First-principles data

Q: What does HSE06 hybrid DFT give for Mo1 Se10 Sn2 Zr2 [P3m1, trigonal]?
A: The density of electronic states g(E) within roughly 0.4 eV on either side of the Fermi level is 0.125 states/eV per atom.

Task: estimate the HSE06 hybrid DFT result for Mn3 O8 Sb1 Zn2 [R-3m, rhombohedral] (remark: not the ground state).
Answer: density of electronic states g(E) within roughly 0.4 eV on either side of the Fermi level 0.152 states/eV per atom, spin polarization P close to the Fermi level 100 % and maximum atom-resolved spin moment 4.123 μB

Task: estimate the rSCAN result for Cd1 Ge1 O6 Te1 [P-31m, trigonal].
Answer: density of electronic states g(E) within roughly 0.4 eV on either side of the Fermi level 0.560 states/eV per atom

Task: estimate the DFT (PBEsol) result for MnNi14Sn [P4/mmm].
Answer: density of electronic states g(E) within roughly 0.4 eV on either side of the Fermi level 1.356 states/eV per atom, spin polarization P close to the Fermi level -40.98 % and maximum atom-resolved spin moment 3.177 μB

Q: What does DFT (PBEsol) give for Cd1 In1 Pt10 [Cmmm, orthorhombic] (+1.6% equibiaxial strain in (001))?
A: The density of electronic states g(E) within roughly 0.4 eV on either side of the Fermi level is 0.858 states/eV per atom, the energy relative to the unstrained structure is 4.781 meV/atom and the direction-averaged in-plane stress σip (positive for tension) is 2.948 GPa.

Task: estimate the HSE06 hybrid DFT result for Zr2VAl3 [R-3m] (no spin).
Answer: density of electronic states g(E) within roughly 0.4 eV on either side of the Fermi level 0.611 states/eV per atom

Task: estimate the r2SCAN meta-GGA result for Co1 O4 Pt1 [I41md, tetragonal] (NSP calculation) (remark: doubtful).
Answer: density of electronic states g(E) within roughly 0.4 eV on either side of the Fermi level 0.594 states/eV per atom and energy relative to the ferromagnetically initialized state 22.65 meV per Co atom

Task: estimate the HSE06 hybrid DFT result for NbPt3 [P21/m] (at 10 GPa).
Answer: density of electronic states g(E) within roughly 0.4 eV on either side of the Fermi level 0.308 states/eV per atom

Task: estimate the HSE12 result for Ag3 Ba2 In3 Sr1 Y3 [Imm2, orthorhombic].
Answer: density of electronic states g(E) within roughly 0.4 eV on either side of the Fermi level 0.526 states/eV per atom

Task: estimate the r2SCAN+rVV10 result for TaMoSSe3 [P-3m1] (at 8 GPa).
Answer: density of electronic states g(E) within roughly 0.4 eV on either side of the Fermi level 0.326 states/eV per atom

Q: What does DFT (PBEsol) give for Co2 Ti5 [C2/c, monoclinic] (+1% uniaxial strain parallel to [010]) (remark: doubtful: the average over energy may be far from the value at the Fermi level itself, and can even change the other way)?
A: The density of electronic states g(E) within roughly 0.4 eV on either side of the Fermi level is 1.121 states/eV per atom.

Task: estimate the DFT (PBEsol) result for Ag5 O4 S1 Sb1 [P4/nmm, tetragonal] (lattice fixed to that of Ag5SbO4Se).
Answer: density of electronic states g(E) within roughly 0.4 eV on either side of the Fermi level 0.147 states/eV per atom

Q: What does DFT (PBEsol) give for Nb1 S3 Se1 W1 [P3m1, trigonal]?
A: The density of electronic states g(E) within roughly 0.4 eV on either side of the Fermi level is 0.387 states/eV per atom.

Task: estimate the mBEEF result for V3SbRh12 [Im-3m].
Answer: density of electronic states g(E) within roughly 0.4 eV on either side of the Fermi level 0.633 states/eV per atom

Task: estimate the TPSS result for Ag2 Al7 Ca2 La1 [R-3m, rhombohedral].
Answer: density of electronic states g(E) within roughly 0.4 eV on either side of the Fermi level 0.410 states/eV per atom

Q: What does optB88-vdW give for Hg5 S2 Se3 Sn1 Te1 [Cm, monoclinic]?
A: The density of electronic states g(E) within roughly 0.4 eV on either side of the Fermi level is 0.238 states/eV per atom.

Task: estimate the HSE06 hybrid DFT result for Ag2 As1 Mn2 S6 [C2/m, monoclinic] (FM).
Answer: density of electronic states g(E) within roughly 0.4 eV on either side of the Fermi level 0.199 states/eV per atom, spin polarization P close to the Fermi level 98.27 % and maximum atom-resolved spin moment 3.540 μB

Task: estimate the r2SCAN meta-GGA result for Cr5NiS8 [P2/m].
Answer: density of electronic states g(E) within roughly 0.4 eV on either side of the Fermi level 0.304 states/eV per atom, spin polarization P close to the Fermi level -5.62 % and maximum atom-resolved spin moment 3.371 μB

Task: estimate the DFT (PBEsol) result for Ag2 Ba1 Cu1 F8 [I-4, tetragonal].
Answer: density of electronic states g(E) within roughly 0.4 eV on either side of the Fermi level 0.285 states/eV per atom, spin polarization P close to the Fermi level 24.87 % and maximum atom-resolved spin moment 0.545 μB

Task: estimate the BEEF-vdW result for Ti4Ta4TeSe3 [I4mm] (on the lattice of Hf4Ta4TeSe3).
Answer: density of electronic states g(E) within roughly 0.4 eV on either side of the Fermi level 0.765 states/eV per atom

Task: estimate the r2SCAN+rVV10 result for Co1 Ni2 Ru1 Si8 [R-3m, rhombohedral] (-3% uniaxial strain parallel to [1-100]).
Answer: density of electronic states g(E) within roughly 0.4 eV on either side of the Fermi level 0.245 states/eV per atom

Q: What does DFT (PBEsol) give for Ca2 La1 Mg4 Si4 Y1 [C2/m, monoclinic]?
A: The density of electronic states g(E) within roughly 0.4 eV on either side of the Fermi level is 0.353 states/eV per atom, the shear modulus (VRH average) is 45.88 GPa, the Young's modulus (Voigt–Reuss–Hill average) is 109.0 GPa, the VRH Poisson's ratio is 0.187, the longitudinal sound velocity vl (polycrystalline) is 6.027 km/s and the transverse sound velocity vt of the polycrystalline aggregate is 3.738 km/s.

Q: What does SOGGA give for Al3 Cu1 Ir1 La3 Ni1 [P-62m, hexagonal]?
A: The density of electronic states g(E) within roughly 0.4 eV on either side of the Fermi level is 0.676 states/eV per atom.

Task: estimate the DFT-LDA result for RhPdIn2 [P4/mmm] (started as P4/mmm (form 1)).
Answer: density of electronic states g(E) within roughly 0.4 eV on either side of the Fermi level 0.435 states/eV per atom